- B2 CoAl [Pm-3m, cubic], In_Al, 1-in-16 replacement: PBEsol+DMFT highest long-lived on-site d-electron moment in the paramagnetic (PM) phase 0.161 μB, largest instantaneous d-shell magnetic moment 1.324 μB
- HfFePd6 [P63/mmc]: DFT (LDA) density of states N(E) averaged over approximately E_F ± 0.4 eV 0.688 states/eV per atom, spin polarisation in the vicinity of the Fermi level -30.54 %, highest spin magnetic moment among all atomic sites 3.214 μB
- AgNiS2 (silver nickel sulfide) [P63/mmc, hexagonal], (11-20) surface plane, 8.3 Å thick: DFT-r2SCAN γ_surf 0.53 J m⁻²
- Ti2Ru intermetallic [P4/mmm, tetragonal], neutral V_Ru, titanium-rich, 24 atoms/cell: AM05 (remark: doubtful: it includes the strain energy of another functional's geometry) defect formation enthalpy ΔH_f 1.68 eV
- Fe2CoGe (iron cobalt germanide) [P4/mmm, tetragonal], neutral V_Fe, periodic cell with 32 atoms: DFT-PBEsol density of states N(E) averaged over approximately E_F ± 0.4 eV 0.969 states/eV per atom, spin polarisation in the vicinity of the Fermi level -49.91 %, total spin moment m_s of the cell 39.11 μB, highest spin magnetic moment among all atomic sites 2.320 μB
- W5Mo3 intermetallic [R32, rhombohedral]: MACE-MPA-0 (machine-learned potential) bulk modulus B_0 260 GPa
- ZrNbNiSi2 (zirconium niobium nickel silicide) [C2/m, monoclinic]: PET-OMat-S (machine-learned potential) (remark: without LO-TO splitting) highest-frequency Γ mode without LO–TO splitting 420 cm^-1
- Bi3SbSe6 [P21/m, monoclinic]: N12 (remark: doubtful: it includes the strain energy of another functional's geometry) E_f -0.31 eV per atom